Calculated properties

## carbon [Fd-3m, cubic], Sb(C) center
r2SCAN with HSE06 band edges results
remark: further charges may be stable
number of unpaired electrons (q = +1): 0.00
number of unpaired electrons (q = 0): 1